B6AsN5 (space group P31m) was studied in DFT (LDA) (remark: doubtful: it includes the strain energy of another functional's geometry), where its excess enthalpy over a mechanical mixture of P63mc BN and P63mc BAs equals 418.1 meV per atom.
Within DFT (LDA), B3As2N (space group Cmc21) (remark: doubtful: it includes the strain energy of another functional's geometry) is found to have an excess enthalpy over a mechanical mixture of P63mc BN and P63mc BAs of 318.7 meV per atom.